{"compound": "AlAsFe6N2", "space_group": "I-42m", "system": "(100) slab, slab thickness = 10.4 Å", "method": "r2SCAN", "mean density of states in a window of roughly ±0.2 eV centred on EF [states/eV per atom]": 0.744, "spin polarization P close to the Fermi level [%]": -41.42, "largest on-site spin moment [μ_B]": 2.368}